Simulation summary

AgZn₂BO₄ [I4̄2m] was studied in r2SCAN+rVV10, where its mass density equals 6.31 g/cm³, its energy relative to the most stable decomposition products equals 35 meV per atom and its cohesive energy equals 4.67 eV/atom.